First-principles data

We ran r2SCAN+rVV10 on K2Hg3Ge2S8 [Aea2] and found that its 4p-projected electron count per Ge site in the occupied bands is 2.2, its 3p-projected electron count per S site in the occupied bands is 4.8 and its centre of gravity of the occupied S 3p states with respect to the top of the valence band is -2.41 eV.